1. TiPt2Ni in I4/mmm, no. 139: rev-vdW-DF2 near-Fermi-level density of states (DOS, window half-width ≈ 0.2 eV) 0.686 states/eV per atom, average Fermi velocity 3.021 10⁵ m/s